First-principles data

| Formula | Symmetry | Case | Theory | Remark | Change in rigid work of separation per Ni atom relative to the pure crystal [eV] | Ideal cleavage strength (rigid separation, estimated at the opening where the r2SCAN stress peaks) [GPa] | Relative change in cohesive strength vs. the pure crystal (estimated at the r2SCAN peak-stress separation) [%] |
|---|---|---|---|---|---|---|---|
| Cu | Fm-3m | cleavage through a sheet of Ni on Cu sites in the (100) plane, 3.92 Ni per nm² or 1 per 4 primitive cells of the plane, neutral cell, cut between atomic planes 1.79 Å apart | PBEsol on rescaled r2SCAN geometries | not checked against measurements | 0.40 | 26.8 | 7.4 |